Calculated properties

| Formula | System | Theory | Remark | Result |
|---|---|---|---|---|
| GaAs(110) with Ga-OH and As-H surface groups, one on each top Ga and As atom | reaction O-H* + HfCl4 → O-HfCl3* + HCl (first ligand exchange), 1.35 nm² slab cell | r²SCAN+rVV10 | - | product-state bond length of the newly formed Hf–O bond 1.89 Å |
| Cu2O(100) with 5.6 bridging OH/nm² (model of native copper oxide) | reaction O-H* + Hf(OtBu)4 → O-Hf(OtBu)3* + tBuOH (Hf(OtBu)4 = tetrakis(tert-butoxo)hafnium), lateral cell area: 1.43 nm² | r²SCAN+rVV10 | - | bond distance of the new Hf-O bond in the final state 1.95 Å |
| TiN(111) + 1 ML O (next-layer N sites) + 1/3 ML H (on O) | reaction O-H* + HfCl4 → O-HfCl3* + HCl, lateral cell area: 0.93 nm² | r²SCAN+rVV10 | other bonds change too | bond distance of the new Hf-O bond in the final state 2.24 Å |
| hydroxylated monoclinic HfO2(-111) with 2.3 terminal and 2.3 bridging OH/nm² | reaction O-H* + O-Hf(C5H5)(NMe2)2* → (O)2Hf(C5H5)(NMe2)* + HNMe2 (later ligand exchange; following O-H* + HfCp(NMe2)3 → O-Hf(C5H5)(NMe2)2* + HNMe2; the grafted Hf is bonded to two O of the surface), 1.31 nm² slab cell | r²SCAN+rVV10 | - | product-state bond length of the newly formed Hf–O bond 2.06 Å |
| hydroxylated hexagonal La2O3(0001) at a coverage of 10.0 OH per nm² | reaction O-Hf(NMe2)3* + H2O → O-Hf(NMe2)2(OH)* + HNMe2 (co-reactant's ligand exchange; following O-H* + Hf(NMe2)4 → O-Hf(NMe2)3* + HNMe2; the grafted Hf is bonded to one O and two OH of the surface), 1.20 nm² slab cell | r²SCAN+rVV10 | - | product-state bond length of the newly formed Hf–O bond 2.08 Å |
| α-cristobalite SiO2(101) surface with a single-silanol density of 4.9 nm⁻² | reaction O-H* + HfCl4 → O-HfCl3* + HCl (first ligand exchange), 1.63 nm² slab cell | r²SCAN+rVV10 | - | product-state bond length of the newly formed Hf–O bond 1.92 Å |
| amorphous TiO2 with 4.1 OH per nm² | reaction O-H* + Hf(OtBu)4 → O-Hf(OtBu)3* + tBuOH (Hf(OtBu)4 = tetrakis(tert-butoxo)hafnium), 1.46 nm² cell | r²SCAN+rVV10 | one patch of a glass that a learned potential made; the path is probably at a poor site | bond distance of the new Hf-O bond in the final state 2.23 Å |
| amorphous WO3 with 4.1 × 10¹⁴ OH/cm² (model of W native oxide) | reaction Hf(MeCp)2Me2 → Hf(MeCp)2Me* + Me* (Hf(MeCp)2Me2 = dimethylbis(methylcyclopentadienyl)hafnium), lateral cell area: 1.46 nm² | r²SCAN+rVV10 | one patch of a glass that a learned potential made | bond distance of the new Hf-O bond in the final state 2.05 Å; bond distance of the new C-W bond in the final state 2.17 Å |
| hydroxylated MgO(111), 13.1 bridging OH/nm² | reaction O-H* + Hf(NMe2)4 → O-Hf(NMe2)3* + HNMe2 (first ligand exchange), 0.91 nm² slab cell | r²SCAN+rVV10 | - | product-state bond length of the newly formed Hf–O bond 1.99 Å |
| OH-terminated amorphous Ta2O5 (4.7 OH nm⁻²) | reaction Hf(OiPr)4 → Hf(OiPr)3* + OiPr* (Hf(OiPr)4 = tetraisopropoxohafnium), lateral cell area: 1.27 nm² | r²SCAN+rVV10 | one patch of a glass that a learned potential made; the slab has a lower form | bond distance of the new Hf-O bond in the final state 2.23 Å; bond distance of the new O-Ta bond in the final state 1.87 Å |
| OH-terminated amorphous Al2O3 (7.2 OH nm⁻²) | reaction O-H* + HfI4 → O-HfI3* + HI, lateral cell area: 1.11 nm² | r²SCAN+rVV10 | one patch of a glass that a learned potential made; other bonds change too; the slab has a lower form | bond distance of the new Hf-O bond in the final state 1.86 Å |
| amorphous MoO3 with 4.1 OH per nm² (a model of molybdenum's native oxide) | reaction O-H* + HfCp(NMe2)3 → O-Hf(C5H5)(NMe2)2* + HNMe2 (HfCp(NMe2)3 = (cyclopentadienyl)tris(dimethylamido)hafnium), 1.46 nm² cell | r²SCAN+rVV10 | one patch of a glass that a learned potential made | bond distance of the new Hf-O bond in the final state 2.06 Å |